According to HSE06 on r2SCAN geometries, an O atom (bonded to 1 In, 1 Ga and 1 Zn at 1.91 to 2.44 Å) in amorphous phase of In-Ga-Zn-O with 1:4:1 cation stoichiometry (undefected host, quenched structure no. 3) (remark: such values missed their lab check; a learned potential made the glass) has an oxygen-17 quadrupolar coupling C_Q of 5.32 MHz.
According to DFT (r2SCAN), an O atom (bonded to 1 In and 2 Ga at 1.82 to 2.14 Å) in amorphous In-Ga oxide (In:Ga = 1:5) (defect-free, quenched sample 8) (remark: such values missed their lab check; a learned potential made the glass) has an oxygen-17 quadrupolar coupling C_Q of 5.35 MHz and a quadrupolar asymmetry of 0.71.
At the HSE06 on r2SCAN geometries level, an O atom (bonded to 4 In at 2.11 to 2.25 Å) in amorphous phase of In-Ga-Zn-O with 10:1:1 cation stoichiometry (undefected host, quenched structure no. 7) (remark: such values missed their lab check; a learned potential made the glass) shows an oxygen-17 quadrupolar coupling C_Q of 2.84 MHz.
According to LAK on r2SCAN geometries, an O atom (bonded to 1 Ga and 3 Zn; 3.44 Å from the defect) at an O vacancy holding one H (charge +1; as H on metal; the missing O was bonded to 4 Zn; nearest metals Zn at 1.7 Å, Zn at 2.0 Å, Zn at 2.2 Å, Zn at 2.7 Å and Zn at 3.2 Å) in a-GaZnO (Ga:Zn = 1:2) (remark: such values missed their lab check; a learned potential made the glass) has an oxygen-17 quadrupolar coupling C_Q of 2.25 MHz.
At the LAK on r2SCAN geometries level, an O atom (bonded to 2 In and 1 Ga; 2.67 Å from the defect) at an O vacancy (charge +2; the missing O was bonded to 2 In and 1 Ga; nearest metals Ga at 2.3 Å, In at 2.5 Å, In at 2.6 Å, Zn at 2.9 Å and In at 3.1 Å) in amorphous phase of In-Ga-Zn-O with 3:2:1 cation stoichiometry (remark: such values missed their lab check; a learned potential made the glass) shows an oxygen-17 quadrupolar coupling C_Q of 4.64 MHz.
According to HSE06 on r2SCAN geometries, an O atom (bonded to 2 In and 2 Ga at 2.01 to 2.39 Å) in amorphous phase of In-Ga-Zn-O with 2:3:1 cation stoichiometry (undefected host, quenched structure no. 8) (remark: such values missed their lab check; a learned potential made the glass; the sign means little, as η is near 1) has an oxygen-17 quadrupolar coupling C_Q of 2.22 MHz.
At the DFT (r2SCAN) level, an O atom (bonded to 3 Ga; to 4 Ga without the defect; 3.52 Å from the defect) at interstitial H (charge +1; as a hydroxyl; nearest metals Ga at 2.3 Å, Ga at 2.4 Å, Ga at 2.6 Å, Zn at 2.6 Å and Ga at 3.1 Å) in a-GaZnO (Ga:Zn = 5:1) (remark: such values missed their lab check; a learned potential made the glass; the sign means little, as η is near 1) shows an oxygen-17 quadrupolar coupling C_Q of 4.29 MHz and a quadrupolar asymmetry of 0.90.
At the HSE06 on r2SCAN geometries level, an O atom (bonded to 2 In, 1 Ga and 1 Zn; 2.40 Å from the defect) at an O vacancy holding one H (charge -1; as H on metal; the missing O was bonded to 3 In and 1 Ga; nearest metals In at 2.2 Å, In at 2.6 Å, Ga at 2.7 Å, In at 2.8 Å and In at 3.3 Å) in amorphous phase of In-Ga-Zn-O with 5:1:6 cation stoichiometry (remark: such values missed their lab check; a learned potential made the glass; it may ionize in a larger cell; metals trap two of the electrons, and in HSE06 such forms are almost never as stable as charge +1) shows an oxygen-17 quadrupolar coupling C_Q of -3.59 MHz.
At the LAK on r2SCAN geometries level, an O atom (of a hydroxyl; neighbours Ga at 1.91 Å (which has 3 O), Ga at 2.00 Å (5 O); H at 0.963 Å; 0.96 Å from the defect) at interstitial H (charge -1; as a hydroxyl; nearest metals Ga at 2.5 Å, Ga at 2.6 Å, Ga at 3.1 Å, Ga at 3.1 Å and Ga at 3.2 Å) in amorphous-phase Ga2O3 (remark: such values missed their lab check; a learned potential made the glass; metals trap two of the electrons; includes a lasting rearrangement of the glass) shows an oxygen-17 quadrupolar coupling C_Q of -7.26 MHz and a quadrupolar asymmetry of 0.36.
According to DFT (r2SCAN), an O atom (neighbours Ga at 1.82 Å (which has 4 O), Ga at 1.83 Å (4 O), Zn at 2.02 Å (4 O); 2.28 Å from the defect) at an O vacancy (charge +2; the missing O was bonded to 3 Ga; nearest metals Ga at 2.3 Å, Ga at 2.4 Å, Ga at 2.7 Å, Zn at 2.9 Å and Ga at 3.1 Å) in a-GaZnO (Ga:Zn = 2:1) (remark: such values missed their lab check; a learned potential made the glass; includes a lasting rearrangement of the glass) has an oxygen-17 quadrupolar coupling C_Q of 5.53 MHz and a quadrupolar asymmetry of 0.74.
According to HSE06 on r2SCAN geometries, an O atom (bonded to 2 In, 1 Ga and 1 Zn; 3.14 Å from the defect) at an O vacancy (charge +2; the missing O was bonded to 2 Ga and 1 Zn; nearest metals Zn at 2.1 Å, Ga at 2.3 Å, Ga at 2.9 Å, Ga at 3.0 Å and Zn at 3.7 Å) in amorphous In-Ga-Zn oxide (In:Ga:Zn = 1:2:1) (remark: such values missed their lab check; a learned potential made the glass) has an oxygen-17 quadrupolar coupling C_Q of 2.34 MHz.
At the DFT (r2SCAN) level, an O atom (bonded to 2 In and 2 Zn; 2.52 Å from the defect) at an O vacancy holding one H (charge +1; as H on metal; the missing O was bonded to 1 In and 3 Zn; nearest metals Zn at 1.9 Å, Zn at 2.0 Å, In at 2.3 Å, Zn at 2.6 Å and Zn at 3.4 Å) in a-InZnO (In:Zn = 1:2) (remark: such values missed their lab check; a learned potential made the glass) shows an oxygen-17 quadrupolar coupling C_Q of 2.02 MHz and a quadrupolar asymmetry of 0.71.
According to HSE06 on r2SCAN geometries, an O atom (bonded to 4 In at 2.15 to 2.30 Å) in amorphous phase of In-Ga-Zn-O with 4:1:1 cation stoichiometry (undefected host, quenched structure no. 7) (remark: such values missed their lab check; a learned potential made the glass) has an oxygen-17 quadrupolar coupling C_Q of -2.66 MHz.
According to DFT (r2SCAN), an O atom (bonded to 1 In and 2 Ga at 1.97 to 2.11 Å) in a-InGaO (In:Ga = 1:2) (undefected host, quenched structure no. 3) (remark: such values missed their lab check; a learned potential made the glass) has an oxygen-17 quadrupolar coupling C_Q of 3.77 MHz and a quadrupolar asymmetry of 0.48.
According to HSE06 on r2SCAN geometries, an O atom (bonded to 2 In and 1 Ga; 3.78 Å from the defect) at interstitial H (charge -1; as a hydroxyl; nearest metals In at 2.6 Å, In at 2.6 Å, Ga at 2.8 Å, Ga at 2.9 Å and In at 2.9 Å) in amorphous In-Ga oxide (In:Ga = 2:1) (remark: such values missed their lab check; a learned potential made the glass; it may ionize in a larger cell; metals trap two of the electrons, and in HSE06 such forms are almost never as stable as charge +1; includes a lasting rearrangement of the glass) has an oxygen-17 quadrupolar coupling C_Q of 5.33 MHz.
According to HSE06 on r2SCAN geometries, an O atom (bonded to 3 In and 1 Ga; 2.88 Å from the defect) at interstitial H (charge -1; as H on metal; nearest metals Ga at 1.8 Å, In at 1.9 Å, Zn at 3.0 Å, In at 3.4 Å and In at 3.4 Å) in amorphous In-Ga-Zn oxide (In:Ga:Zn = 3:1:1) (remark: such values missed their lab check; a learned potential made the glass; usually not the lowest form at this charge) has an oxygen-17 quadrupolar coupling C_Q of -1.79 MHz.
According to HSE06 on r2SCAN geometries, an O atom (bonded to 2 In and 1 Zn at 1.89 to 2.12 Å) in a-InZnO (In:Zn = 5:1) (undefected host, quenched structure no. 4) (remark: such values missed their lab check; a learned potential made the glass) has an oxygen-17 quadrupolar coupling C_Q of 6.66 MHz.
At the DFT (r2SCAN) level, an O atom (bonded to 1 Ga and 3 Zn; 3.74 Å from the defect) at an O vacancy holding two H (charge 0; as two H on metals; the missing O was bonded to 1 Ga and 3 Zn; nearest metals Ga at 1.8 Å, Zn at 2.0 Å, Zn at 2.7 Å, Zn at 2.8 Å and Zn at 3.1 Å) in a-GaZnO (Ga:Zn = 1:5) (remark: such values missed their lab check; a learned potential made the glass) shows an oxygen-17 quadrupolar coupling C_Q of 2.40 MHz and a quadrupolar asymmetry of 0.83.
According to HSE06 on r2SCAN geometries, an O atom (neighbours Ga at 1.82 Å (which has 4 O), Ga at 1.90 Å (3 O), Zn at 1.97 Å (4 O); 2.62 Å from the defect) at an O vacancy holding one H (charge +1; as H on metal; the missing O was bonded to 1 Ga and 2 Zn; nearest metals Zn at 1.8 Å, Ga at 1.8 Å, Ga at 2.8 Å, Zn at 2.9 Å and Zn at 3.4 Å) in amorphous phase of In-Ga-Zn-O with 1:3:6 cation stoichiometry (remark: such values missed their lab check; a learned potential made the glass) has an oxygen-17 quadrupolar coupling C_Q of 4.86 MHz and a quadrupolar asymmetry of 0.08.
At the HSE06 on r2SCAN geometries level, an O atom (bonded to 2 In and 2 Zn; 3.05 Å from the defect) at an O vacancy with one H 2.2 Å away (charge -1; as H on metal; the missing O was bonded to 3 In and 1 Ga; the metals nearest to the vacant site are Ga at 1.6 Å, In at 2.2 Å, In at 2.5 Å, In at 2.5 Å and Ga at 3.4 Å) in amorphous phase of In-Ga-Zn-O with 2:1:2 cation stoichiometry (remark: such values missed their lab check; a learned potential made the glass; it may ionize in a larger cell; metals trap two of the electrons, and in HSE06 such forms are almost never as stable as charge +1) shows an oxygen-17 quadrupolar coupling C_Q of 1.33 MHz.
At the HSE06 on r2SCAN geometries level, an O atom (bonded to 3 In and 1 Zn; 3.37 Å from the defect) at an O vacancy (charge 0; the missing O was bonded to 1 In and 3 Zn; nearest metals Zn at 1.7 Å, In at 1.8 Å, Zn at 2.1 Å, Zn at 2.2 Å and Zn at 3.2 Å) in a-InZnO (In:Zn = 1:5) (remark: such values missed their lab check; a learned potential made the glass; includes a lasting rearrangement of the glass) shows an oxygen-17 quadrupolar coupling C_Q of -1.97 MHz.
According to DFT (r2SCAN), an O atom (bonded to 2 In and 1 Ga at 1.82 to 2.12 Å) in a-InGaO (In:Ga = 1:1) (undefected host, quenched structure no. 7) (remark: such values missed their lab check; a learned potential made the glass) has an oxygen-17 quadrupolar coupling C_Q of 4.79 MHz and a quadrupolar asymmetry of 0.26.
According to LAK on r2SCAN geometries, an O atom (bonded to 2 Ga and 1 Zn; 3.41 Å from the defect) at an O vacancy with one H 3.5 Å away (charge -1; as H on metal; the missing O was bonded to 1 In and 3 Zn; the metals nearest to the vacant site are In at 1.6 Å, In at 1.8 Å, Zn at 2.0 Å, Zn at 3.6 Å and In at 3.9 Å) in a-InGaZnO4 cooled at a rate of 270 × 10¹² K/s (remark: such values missed their lab check; a learned potential made the glass; metals trap two of the electrons, and in HSE06 such forms are almost never as stable as charge +1; includes a lasting rearrangement of the glass) has an oxygen-17 quadrupolar coupling C_Q of 5.32 MHz.
According to DFT (r2SCAN), an O atom (bonded to 2 Ga and 1 Zn; 3.48 Å from the defect) at interstitial H (charge -1; as a hydroxyl; nearest metals Ga at 2.3 Å, Zn at 2.4 Å, Zn at 2.6 Å, Zn at 2.7 Å and Zn at 2.9 Å) in amorphous Ga-Zn oxide (Ga:Zn = 1:1) (remark: such values missed their lab check; a learned potential made the glass; metals trap two of the electrons) has an oxygen-17 quadrupolar coupling C_Q of 5.15 MHz and a quadrupolar asymmetry of 0.50.
According to LAK on r2SCAN geometries, an O atom (bonded to 1 In and 2 Ga; to 2 In and 1 Ga without the defect; 2.46 Å from the defect) at an O vacancy with one H 3.7 Å away (charge -1; as H on metal; the missing O was bonded to 2 In and 1 Ga; the metals nearest to the vacant site are In at 2.0 Å, In at 2.0 Å, In at 3.4 Å, In at 3.4 Å and In at 3.5 Å) in a-InGaO (In:Ga = 3:1) (remark: such values missed their lab check; a learned potential made the glass; metals trap two of the electrons, and in HSE06 such forms are almost never as stable as charge +1) has an oxygen-17 quadrupolar coupling C_Q of 5.15 MHz.
At the HSE06 on r2SCAN geometries level, an O atom (bonded to 4 In; 3.84 Å from the defect) at interstitial H (charge -1; as a hydroxyl; nearest metals In at 2.5 Å, In at 2.6 Å, In at 2.8 Å, In at 2.9 Å and In at 3.0 Å) in amorphous-phase In2O3 (remark: such values missed their lab check; a learned potential made the glass; it may ionize in a larger cell; metals trap two of the electrons, and in HSE06 such forms are almost never as stable as charge +1; includes a lasting rearrangement of the glass) shows an oxygen-17 quadrupolar coupling C_Q of -1.79 MHz.